| formula | system | functional | remark | result |
|---|---|---|---|---|
| O vacancy with added 2 H near the interface of amorphous HfO2 on monolayer WSe2 | 2.0 Å into the amorphous HfO2 from interface 1 | TASK | one site in one model; the same calculation in HSE06 missed its lab check | ε(+2/0) − E_VBM (monolayer WSe₂) 1.06 eV |
| surface step (CH₃)₃CN* + O* → CH₃C(CH₂)(CH₃)N* + OH* on the (110) face of molybdenum | - | RPBE//rev-vdW-DF2 | - | activation energy Ea (reference: reactants adsorbed separately) 1.77 eV |
| gaseous SnF(OH) | name: fluoro(hydroxo)tin | ωB97X-D3(BJ) | - | r(Sn-F) 1.952 Å; r(Sn-O) 1.961 Å; F–Sn–O interatomic angle 94 ° |
| fluorinated bixbyite In₂O₃(111) surface with 3.4 bridging F/nm² | etch step *InF2 + *O + HF(g) + HF(g) → *InF2-F + *O-H + HF(g) (HF splitting its H-F bond over InF2 and O, with a second HF as the proton's relay), 1.78 nm² cell | r2SCAN+rVV10 | - | energy of the highest occupied state of the initial slab, referenced to vacuum -7.26 eV; slab LUMO energy vs. vacuum before the reaction step -5.52 eV; highest occupied energy level of the slab relative to vacuum after the reaction step and removal of any gaseous product -7.45 eV; vacuum-aligned lowest unoccupied level of the product slab, free of gaseous products -5.70 eV |
| Si(100)-(2×1) fully terminated by H–Si–Si–OH dimers, all oriented the same way along the row | reaction O-H* + SiCl4 → O-SiCl3* + HCl (first ligand exchange), 1.18 nm² cell | RPBE//r2SCAN+rVV10 | r2SCAN+rVV10 missed its lab check on barriers | Ea (from the adsorbed state) 1.08 eV; energy of the activated complex with the isolated reactants taken as zero 1.32 eV; E(TS) − E(adsorbed products) 0.89 eV; overall ΔE‡ including the desorption step (greatest rise from any state to any that follows it) 1.32 eV |
| polar orthorhombic (Pca21) HfO₂ with Ni on 9.38% of the cation sites and compensating vacancies on 4.69% of the O sites | stress-free, one quasi-random Hf29Ni3O61 cell, uniform polarization reversal with oxygen crossing the cation planes, through Pbcm | r2SCAN+rVV10 | this method missed its lab check; real films switch at far lower fields | theoretical intrinsic coercivity from the steepest slope of the polarization-reversal path, forward 23.2 MV/cm; theoretical intrinsic coercivity from the steepest slope of the polarization-reversal path, backward 11.7 MV/cm |
| (101) surface of α-cristobalite SiO₂ with 4.9 Q³ silanols/nm² | band of the symmetric Si-N stretch of N bonded to two C and Si (one mode per cell) at the reacting site after the step O-H* + SiMe2(NMe2)2 → O-SiMe(NMe2)2* + CH4, 1.6 nm² cell | DFT-PBEsol | such values missed their lab check in r2SCAN+rVV10; the product may have lower forms; less sure, as it couples to atoms that were held | wave number (harmonic) 555 1/cm |
| amorphous In-Zn oxide (In:Zn = 5:1) | O atom (bonded to 4 In at 2.10 to 2.29 Å), defect-free, quenched sample 1 | DFT (r2SCAN) | such values missed their lab check; a learned potential made the glass | oxygen-17 quadrupolar coupling C_Q -2.01 MHz; asymmetry parameter of the nuclear quadrupole interaction 0.36 |